Simulation summary

orthorhombic MgAl3Sc2Cd2 (space group Immm); GGA-PBEsol; electronic DOS in a window of about ±0.4 eV centered on the Fermi energy: 0.479 states/eV per atom
rhombohedral NiAuCu2Zn4 (space group R-3m); SG4; electronic DOS in a window of about ±0.4 eV centered on the Fermi energy: 0.295 states/eV per atom
tetragonal ScIrCoB2 (space group I-4m2); GGA-PBEsol; electronic DOS in a window of about ±0.4 eV centered on the Fermi energy: 0.499 states/eV per atom
A15 trimolybdenum silicide (space group Pm-3n), indium incorporated on the silicon sublattice (In_Si), 25% In-doped; LDA+SOC; electronic DOS in a window of about ±0.4 eV centered on the Fermi energy: 0.501 states/eV per atom
tetragonal CaZrIr4Si4 (space group P4/mmm); HSE06 hybrid DFT; electronic DOS in a window of about ±0.4 eV centered on the Fermi energy: 0.229 states/eV per atom
CaIr2Sn2 (space group P4/nmm), neutral Sn-on-Ir antisite (5-fold site), 30-atom cell; optB86b-vdW; electronic DOS in a window of about ±0.4 eV centered on the Fermi energy: 0.411 states/eV per atom
hexagonal Hf4C3Ge (space group P63/mmc); r2SCAN meta-GGA; electronic DOS in a window of about ±0.4 eV centered on the Fermi energy: 0.199 states/eV per atom
La2ZnO2 (space group I4/mmm), neutral La interstitial, 25-atom cell; HISS; electronic DOS in a window of about ±0.4 eV centered on the Fermi energy: 0.337 states/eV per atom
trigonal BaCa3Pd8 (space group P3m1); HSEsol; electronic DOS in a window of about ±0.4 eV centered on the Fermi energy: 0.231 states/eV per atom
HfCuZn (space group P31m), Mg substituting for Zn, 1 in 9; r2SCAN meta-GGA; electronic DOS in a window of about ±0.4 eV centered on the Fermi energy: 0.569 states/eV per atom
rhombohedral Ca3La2 (space group R-3m), neutral interstitial calcium (Ca_i), supercell size: 35 atoms; DFT-LDA; electronic DOS in a window of about ±0.4 eV centered on the Fermi energy: 1.455 states/eV per atom
orthorhombic La2RhGe (space group Amm2); vdW-DF3-opt2; electronic DOS in a window of about ±0.4 eV centered on the Fermi energy: 0.826 states/eV per atom
ZrMoSi (space group Pnma); r2SCAN meta-GGA; electronic DOS in a window of about ±0.4 eV centered on the Fermi energy: 0.434 states/eV per atom
monoclinic Cu10Sn5Te13I2 (space group Cm), pair in the middle configuration; GGA-PBEsol (remark: doubtful: the average over energy may be far from the value at the Fermi level itself, and can even change the other way); electronic DOS in a window of about ±0.4 eV centered on the Fermi energy: 0.230 states/eV per atom
tetragonal ZrTaV2Ge2 (space group P4mm), neutral tantalum-on-vanadium antisite (Ta_V), supercell size: 24 atoms; r2SCAN meta-GGA; electronic DOS in a window of about ±0.4 eV centered on the Fermi energy: 0.433 states/eV per atom
orthorhombic Nb2CN (space group Imm2); GGA-PBEsol (remark: doubtful: it relaxed to a cell whose proportions differ from the given one's by over 8%); electronic DOS in a window of about ±0.4 eV centered on the Fermi energy: 0.492 states/eV per atom; modulus of rigidity (Hill average): 182.5 GPa; polycrystalline Young's modulus (Hill): 458.0 GPa; energy relative to the composition-weighted average of NbN and NbC in their P-6m2 forms: -37.04 meV per atom; polycrystalline Poisson's ratio ν (Hill average): 0.255; polycrystalline P-wave velocity: 8.307 km s⁻¹
monoclinic Ba4Ge2O (space group P21/m), arsenic incorporated on the germanium sublattice (As_Ge) (site 2 of 2), 25% As-doped; SCAN+rVV10; electronic DOS in a window of about ±0.4 eV centered on the Fermi energy: 0.375 states/eV per atom
rhombohedral Y8ZnP3Te4 (space group R-3m), arsenic incorporated on the phosphorus sublattice (As_P), on 1 of 6 sublattice sites; GGA-PBEsol; electronic DOS in a window of about ±0.4 eV centered on the Fermi energy: 0.440 states/eV per atom
cubic MgNi2Al (space group Fm-3m), neutral aluminum-on-magnesium antisite (Al_Mg), supercell size: 32 atoms; DFT-LDA; electronic DOS in a window of about ±0.4 eV centered on the Fermi energy: 0.534 states/eV per atom
Hf5TiN6 (space group P-6m2), Zr substituting for Hf (site 3 of 3), 1 in 20; HSE06 hybrid DFT; electronic DOS in a window of about ±0.4 eV centered on the Fermi energy: 0.190 states/eV per atom
Ti3Ta4NbC4 (space group P3m1), W substituting for Nb, 1 in 4; r2SCAN+SOC; electronic DOS in a window of about ±0.4 eV centered on the Fermi energy: 0.561 states/eV per atom
orthorhombic YIrSi (space group Pnma), hafnium incorporated on the yttrium sublattice (Hf_Y), 25% Hf-doped; vdW-DF-cx; electronic DOS in a window of about ±0.4 eV centered on the Fermi energy: 0.433 states/eV per atom
rhombohedral Ca3Pd2 (space group R-3), neutral palladium-on-calcium antisite (Pd_Ca) (14-fold site), supercell size: 30 atoms; HISS; electronic DOS in a window of about ±0.4 eV centered on the Fermi energy: 0.353 states/eV per atom
trigonal VTe2 (vanadium ditelluride) (space group P-3m1); rev-vdW-DF2; electronic DOS in a window of about ±0.4 eV centered on the Fermi energy: 0.849 states/eV per atom; spin polarisation near the Fermi level: 21.20 %; largest local spin magnetic moment μ_spin: 0.785 μ_B
C15 NbCo2 (space group Fd-3m), Bi substituting for Nb, 1 in 8; OFR2; electronic DOS in a window of about ±0.4 eV centered on the Fermi energy: 1.421 states/eV per atom
tetragonal Ti4MoAl3 (space group P4/mmm), lead incorporated on the aluminum sublattice (Pb_Al) (site 2 of 3), on 1 of 12 sublattice sites; DFT-LDA; electronic DOS in a window of about ±0.4 eV centered on the Fermi energy: 0.831 states/eV per atom
rhombohedral InB4N4P (space group R3m), neutral vacant phosphorus site (Va_P), supercell size: 40 atoms; HSEsol; electronic DOS in a window of about ±0.4 eV centered on the Fermi energy: 0.064 states/eV per atom
Cu3AlGa2Te6 (space group P31m); r2SCAN meta-GGA; electronic DOS in a window of about ±0.4 eV centered on the Fermi energy: 0.218 states/eV per atom; modulus of rigidity (Hill average): 21.12 GPa; polycrystalline Young's modulus (Hill): 55.74 GPa; energy relative to the composition-weighted average of CuGaTe2 and CuAlTe2 in their P3m1 forms: -0.266 meV per atom; polycrystalline Poisson's ratio ν (Hill average): 0.320; polycrystalline P-wave velocity: 3.762 km s⁻¹
Pd25Ge9 (space group P-3), Si substituting for Ge (8-fold site), 1 in 9; DFT-LDA; electronic DOS in a window of about ±0.4 eV centered on the Fermi energy: 0.437 states/eV per atom
hexagonal CuIn (space group P63/mmc), cadmium incorporated on the indium sublattice (Cd_In), on 1 of 12 sublattice sites; HSE12s (remark: doubtful); electronic DOS in a window of about ±0.4 eV centered on the Fermi energy: 0.322 states/eV per atom
tetragonal DyNi2Ge2 (space group I4/mmm), silicon incorporated on the germanium sublattice (Si_Ge), 25% Si-doped; PBEsol+SOC; electronic DOS in a window of about ±0.4 eV centered on the Fermi energy: 1.533 states/eV per atom; net magnetic moment of the simulation cell (spin only): 9.555 μ_B; largest local spin magnetic moment μ_spin: 4.596 μ_B; largest absolute orbital contribution to an atom's magnetic moment: 2.771 μ_B
AlB2-type VB2 (space group P6/mmm); GGA-PBEsol; electronic DOS in a window of about ±0.4 eV centered on the Fermi energy: 0.388 states/eV per atom